Calculated properties

Compound & Space group & Theory & Result \\
\hline
Au2NaFr2 & C2/c & r2SCAN meta-GGA & density of states at the Fermi level with spin-orbit coupling 0.40 per eV per atom \\
K2TaPN4 & I-4 & r2SCAN meta-GGA & per-atom electron population of the occupied K(3p) states 6.0; occupied K 3p band center relative to the valence band maximum -13.96 eV; per-atom electron population of the occupied Ta(5d) states 3.0; occupied Ta 5d band center relative to the valence band maximum -3.89 eV; per-atom electron population of the occupied P(3p) states 1.1; occupied P 3p band center relative to the valence band maximum -5.64 eV \\